Simulation summary

## Fe2GeO5 in Cmcm
WC results
magnetic moment per atom: 1.18 μB/atom

## WMo2Cr in F-43m
hybrid DFT (HSE06) results
remark: doubtful
magnetic moment per atom: 0.00 μB/atom

## Mn6Ge2P(10-10) slab in P-62m, slab thickness = 16.4 Å
DFT (r2SCAN) results
magnetic moment per atom: 2.09 μB/atom

## Ag2MnAlS4 in C2
DFT-PBEsol results
magnetic moment per atom: 0.50 μB/atom

## ErPdBi in F-43m
DFT-PBEsol results
magnetic moment per atom: 0.90 μB/atom

## CdCoOS, (100) film, about 11 Å thick (on the ordered crystal's own axes), with Pb for the outermost Cd
DFT (r2SCAN) results
remark: doubtful: the cells may differ in a second way, such as a distortion that only some of them made, so their differences needn't come from the stated change
magnetic moment per atom: 0.52 μB/atom

## CoPtZn2(1 1 0) slab in Fm-3m, slab thickness = 10.4 Å
DFT (r2SCAN) results
magnetic moment per atom: 0.39 μB/atom

## Ta2MnFe in P4/mmm
MGGAC results
magnetic moment per atom: 0.22 μB/atom

## FeF2(1 0 0) slab in C2/m, slab thickness = 7.7 Å
hybrid DFT (HSE06) results
remark: not the ground state
magnetic moment per atom: 1.33 μB/atom

## Hf4MnFe3 in P4/mmm
DFT (r2SCAN) results
magnetic moment per atom: 0.05 μB/atom

## Tb2Ni2Sn(1 0 0) slab in P4/mbm, slab thickness = 3.6 Å
v2-sregTM results
magnetic moment per atom: 2.38 μB/atom

## Zr4Nb2Fe3Zn3 in C2/m
DFT-PBEsol results
magnetic moment per atom: 0.17 μB/atom

## Fe4Ir(1 1 0) slab in I4/m, slab thickness = 13.7 Å
DFT-PBEsol results
magnetic moment per atom: 2.15 μB/atom

## Ir2CoZn in R3m, (11-20) surface, 4.0 Å film
DFT (r2SCAN) results
magnetic moment per atom: 0.64 μB/atom

## YNpSb2 in P4/mmm
hybrid DFT (HSE06) results
magnetic moment per atom: 0.99 μB/atom

## NaCeSe2 in R-3m
HSEsol results
magnetic moment per atom: 0.25 μB/atom